Calculated properties

| Compound | Space group | System | Theory | Density of states within about 0.2 eV of the Fermi level [states/eV per atom] |
|---|---|---|---|---|
| Ta₂NbN₃ | - | thin (101̄0)-oriented layer, ~9 Å thick, indexed on the ordered crystal's axes, outermost N replaced by P | LDA | 0.454 |
| (010)-oriented YZrPt₂ surface | Amm2, orthorhombic | t_film = 7.0 Å | PBEsol | 0.500 |